Calculated properties

CCSD(T)//ωB97X-D3(BJ) predicts that the gas-phase dissociation BF3(NCMe) → BF3 + MeCN (NCMe: acetonitrile) (remark: not checked against measurements) has a BDE at 0 K of 0.29 eV.

ωB97M-V//ωB97X-D3(BJ) predicts that gas-phase Zn(NH₂)₂ fragmentation yielding Zn(NH₂) and NH₂ (remark: not checked against measurements) has a BDE at 0 K of 3.65 eV.

B2GP-PLYP-D3(BJ)//ωB97X-D3(BJ) predicts that the vapor-phase elimination of atomic O from WO₂(OH) to give WO(OH) (remark: not checked against measurements) has a BDE at 0 K of 7.39 eV.

PBE0-D3(BJ)//ωB97X-D3(BJ) predicts that the gas-phase dissociation Sn(acac)2 → Sn(acac) + acac (acac: acetylacetonato) (remark: not checked against measurements) has a BDE at 0 K of 3.46 eV.

B2GP-PLYP-D3(BJ)//ωB97X-D3(BJ) predicts that the gas-phase dissociation Mg(NEtMe)(OH) → Mg(OH) + NEtMe (remark: not checked against measurements) has a BDE at 0 K of 2.90 eV.

r²SCAN-D4//ωB97X-D3(BJ) predicts that the vapor-phase elimination of atomic Br from GaH₂Br to give GaH₂ (remark: not checked against measurements) has a BDE at 0 K of 3.98 eV.

B2GP-PLYP-D3(BJ)//ωB97X-D3(BJ) gives the gas-phase dissociation GaH2(SMe) → GaH2 + SMe (remark: not checked against measurements) a BDE at 0 K of 3.56 eV.

CCSD(T)//ωB97X-D3(BJ) gives the gas-phase dissociation GaMe(OSiH3) → GaMe + SiH3O (remark: not checked against measurements) a BDE at 0 K of 3.20 eV.